First-principles data

When the band of the Hf-N stretch of N bonded to two C and Hf (mixed with the rock of CH3 bonded to N; symmetric N-C stretch of CH3 bonded to N; the higher in wavenumber of 2 such; one mode per cell) at the reacting site before the step O-H* + O-Hf(C5H5)(NMe2)2* → (O)2Hf(C5H5)(NMe2)* + HNMe2 (earlier: HfCp(NMe2)3 binds at O-H and loses NMe2 as HNMe2) on amorphous SiO2 with 4.1 OH per nm² (1.5 nm² cell) is calculated with r2SCAN+rVV10 (remark: not checked against measurements; one small patch, and a learned potential made the glass), the infrared intensity (per cell, field normal to the surface) is 2.1 km/mol.